the gas-phase dissociative electron attachment e⁻ + SiCl2(NCMe) → SiCl(NCMe) + Cl⁻, NCMe: acetonitrile / r²SCAN-D4//ωB97X-D3(BJ) (remark: not checked against measurements) / reaction threshold energy from thermochemistry at 0 K: 0.28 eV
otherwise H-terminated Si(001)-(2×1), reaction SiH3CH3(g) → SiH2CH3* + H* (dissociative adsorption; SiH2CH3 goes to the Ge atom and H to the Si atom) at the two atoms of one dimer (bare Si and bare Ge), in-plane supercell area 2.36 nm² / transition-state theory on HSE06-D3(BJ)//r²SCAN+rVV10 (remark: r2SCAN+rVV10 missed its lab check on barriers) / log₁₀ of the rate of crossing the barrier from the gas, per free site, in s⁻¹, at p = 1 Torr and T = 400 °C: 3.3 / log₁₀ of the rate of crossing the barrier from the gas, per free site, in s⁻¹, at p = 1 Torr and T = 600 °C: 2.9 / log₁₀ of the rate of crossing the barrier from the gas, per free site, in s⁻¹, at p = 1 Torr and T = 800 °C: 2.8 / log₁₀ of the rate of crossing the barrier from the gas, per free site, in s⁻¹, at p = 1 Torr and T = 1000 °C: 2.7 / log10 of the rate constant in s⁻¹ from the adsorbed state at 400 °C: 9.4 / log10 of the rate constant in s⁻¹ from the adsorbed state at 600 °C: 9.9
a-In-Ga-O (cation ratio In:Ga = 1:5), Ga atom (bonded to 4 O at 1.82 to 1.89 Å), defect-free, melt-quenched sample 1 / r²SCAN with semicore states (remark: such values missed their lab check; a learned potential made the glass) / C_Q(⁷¹Ga): -15.8 MHz
P21/c monoclinic phase of HfO2 with Ti dopants occupying 6.25% of cation sites, in-plane lattice fixed to the polar phase's (001) plane at 0% biaxial strain, most stable orientation of this phase, one Hf30Ti2O64 special quasirandom structure / r²SCAN+rVV10 / mean Bader charge on Ti atoms: 2.35 e / mean Bader charge on Hf atoms: 2.72 e / mean Bader charge on O atoms: -1.35 e
Ru(0001) (clean surface), reaction MoOF4 → MoF4* + O*, cell footprint 1.01 nm², gas pressure set to 10 Pa / transition-state theory on r²SCAN+rVV10 (remark: this method missed its lab check on sticking probabilities; a lower path may exist; a structure isn't fully relaxed; an unconfirmed saddle; its electronic state is in doubt; the adsorbed molecule has a nearly broken bond; the product can fall back, so it assumes a further step that takes 1 s; with estimated vibrations) / log10(net TOF / s⁻¹) at 150 °C, without competing reactions: -2.0 / log10(net TOF / s⁻¹) at 250 °C, without competing reactions: -1.5 / log10(net TOF / s⁻¹) at 350 °C, without competing reactions: -1.2 / log10(net TOF / s⁻¹) at 450 °C, without competing reactions: -0.9
reaction MoO2Br2(g) + 5 SiH3N(CH3)2(g) → MoSi2(s) + 5 CH3NCH2(g) + SiBr2(g) + 2 SiO(g) + 10 H2(g) / optB88-vdW//rev-vdW-DF2 (remark: this method missed its lab check, putting depositions too far uphill) / electronic energy change of the reaction, ΔE: 9.14 eV / reaction free energy ΔG(T = 200 °C, pi = 1 bar for each gas): 0.64 eV / reaction free energy ΔG(T = 300 °C, pi = 1 bar for each gas): -0.86 eV / reaction free energy ΔG(T = 400 °C, pi = 1 bar for each gas): -2.38 eV
Si3Ge (P-4m2) with a substitutional N concentration of 7.5×10²⁰/cm³ (6.25% of Ge lattice sites), ordered alloy, periodic array of neutral dopants, at the undoped r2SCAN lattice, site symmetry m, no spin-orbit coupling / HSE06 on r²SCAN geometries (remark: not checked against measurements; another form is close in energy, and other methods may prefer it; one dopant per cell can't show mixed charge states) / number of free charge carriers in the host bands per impurity atom: 0.00
aluminum nitride (AlN) [F-43m], germanium replacing aluminum at the intrinsic stacking fault on the (111) plane, defect charge of +1 / HSE06 on r²SCAN geometries (VASP) (remark: not checked against measurements; uncertain by about 0.02 eV from the potential step across the fault) / dopant segregation energy at the site closest to the fault plane, taken from the side of the polar fault with the lower dopant energy, negative values meaning segregation is favored: 0.302 eV / dopant segregation energy at the most favorable site near the fault, taken from the side of the polar fault with the lower dopant energy, negative values meaning segregation is favored: 0.083 eV
freestanding (110)-oriented tetragonal ZrO2 (P42/nmc) thin film with a thickness of 6 cation layers, planes indexed using lattice constants 3.6, 3.6, 5.2 Å, surface oxygen replaced by NH, 1 on each face of the 26 Å² cell / r²SCAN+rVV10 (remark: not checked against measurements; it may have no barrier to the lower form; only metastable) / surface energy per unit area (mean of both faces, relative to the crystal and free NH3 and H2O at 0 K): 2.72 J/m^2 / energy above the monoclinic bulk (space group P21/c), with NH3 and H2O referenced to the free molecules at 0 K: 809.8 meV per cation / ΔE_rxn of the bare slab with NH3, evolving H2O, per O exchanged for NH (negative if exothermic): 0.965 eV / E_rel with respect to the lowest minimum located for this film: 97 meV per cation
amorphous InGaZnO4 of low density (5.24 g/cm³), Zn atom (bonded to 4 O at 1.90 to 2.30 Å), defect-free, quenched sample 6 / r²SCAN with semicore states (remark: such values missed their lab check; a learned potential made the glass) / nuclear quadrupole coupling constant C_Q of ⁶⁷Zn: 38.5 MHz
isolated neutral K–Mn atom pair, lowest-lying state found, measured from the free-atom dissociation limit / scalar-relativistic ωB97M-V (remark: not checked against measurements) / interatomic potential at 0.5 Å: 928.3 eV / interatomic potential at 0.6 Å: 533.5 eV / interatomic potential at 0.7 Å: 295.7 eV / interatomic potential at 0.8 Å: 172.3 eV / interatomic potential at 0.9 Å: 109.6 eV / interatomic potential at 1 Å: 72.86 eV
monoclinic hafnium oxide, interstitial Ir (Ir_i), charge -1, atom: O with 1 Ir at 2.00 Å and 3 Hf at 2.13 to 2.21 Å, 2.0 Å from the defect / HSE06 ΔSCF on r²SCAN geometries (remark: such values missed their lab check) / O 1s binding energy shift with respect to the corresponding site in the pristine bulk: 0.53 eV / O 1s binding energy minus its site-averaged value in the defect-free lattice: 0.27 eV
amorphous Al2O3 with 7.2 OH/nm², reaction O-H* + MoO2Cl2 → O-MoO2Cl* + HCl at a full inhibitor layer of isopropanol (bound by iPrOH + OH* → C3H7O* + H2O; 3.6 per nm²), cell footprint 1.11 nm², gas pressure set to 10 Pa / transition-state theory on optB88-vdW//r²SCAN+rVV10 (remark: not checked against measurements; one patch of a glass that a learned potential made; the slab has a lower form; with estimated vibrations) / Arrhenius activation energy of the reaction from the adsorbed state at 400 °C: 0.58 eV / log10 of the rate constant from the adsorbed state in s⁻¹ at 400 °C: 8.9 / log10 of the reverse rate constant in s⁻¹ at 400 °C: 11.8 / log10 γ (γ = reaction probability per collision) at 400 °C: -5.4
amorphous indium zinc oxide (1:3 In:Zn) with one O replaced by F, O site initially coordinated by four Zn (1.92, 1.96, 1.99, 2.02 Å), Fermi level at the CBM, chemical potentials from ½F2 and ½O2 / DFT (r2SCAN) (remark: a learned potential made the glass; not checked against measurements; one site in one model; in a larger cell the conduction band may take its electrons; includes a lasting rearrangement of the glass) / E_f (q = -1): 1.32 eV
layered hexagonal (held flat) AlN with La on 8.33% of the cation sites, clamped to the wurtzite phase's (0001) plane at +3% biaxial strain, one quasi-random Al44La4N48 cell / r²SCAN+rVV10 (remark: not checked against measurements) / film energy relative to the wurtzite-type film: 264.5 meV per formula unit
C [Fd-3m], O on C's site next to O on C's site, charge +2, atom: O with 3 C at 1.53 Å, part of the defect / HSE06 ΔSCF on r²SCAN geometries (remark: such values missed their lab check) / ΔEB(O 1s) relative to O_i (q = 0): 4.16 eV